S3W2 (P2_1/m), +1% (001) biaxial strain by PET-OMat-S (machine-learned potential) => volume 17 Å³ per atom
AuCsS3U (Cmcm) by DFT (r2SCAN) (remark: doubtful: the cell isn't fully relaxed) => volume 28 Å³ per atom
F3HNa4 (Pm-3m) by DFT (r2SCAN) => volume 12 Å³ per atom
Nb4W5 (I4/mmm), +2.4% [110] uniaxial strain by DFT (r2SCAN) => volume 17 Å³ per atom